Calculated properties

Crystal  Symmetry  Functional  Result  expt.
tetragonal TiW  P4/nmm, #129  the learned potential PET-MAD, at its own relaxed structure and not DFT's  volume after relaxation with a machine learning potential 16.53 A^3/atom; formation energy ΔEf with structures relaxed and evaluated by a machine-learned interatomic potential -0.075 eV atom⁻¹; formation energy with respect to competing phases, with relaxations and energies from the same ML interatomic potential 35 meV atom⁻¹  -
monoclinic Fe2W2O9  C2/c, #15  DFT-HSE06  computed energy gap 3.7 eV  -
orthorhombic BaInAlSi  Pmn21, #31  DFT-r2SCAN  average volume per atom 27 A^3/atom  -
monoclinic La2FeMoO6  P21/c, #14  DFT-HSE06  computed Eg (direct) 1.39 eV; theoretical density 6.90 g/cm3; ΔE vs. competing phases 25 meV atom⁻¹  LaFe0.5Mo0.5O3 (alloy, orthorhombic perovskite, Pbnm, Pnma): optical gap = 2.03 eV (ceramic, 298 K, direct allowed transition, diffuse reflectance)
monoclinic VRu2B  P21/c, #14  DFT-r2SCAN  computed energy gap 0.0 eV  -
monoclinic Sr2CoPd2Si  C2/m, #12  DFT-r2SCAN  average volume per atom 19 A^3/atom  -
rhombohedral Sr2AsI  R-3m, #166  DFT-r2SCAN  shear modulus of elasticity 18 GPa; elastic modulus 46 GPa  -
monoclinic Co4NiIr5  P2/c, #13  DFT-r2SCAN  shear modulus of elasticity 150 GPa; elastic modulus 382 GPa  -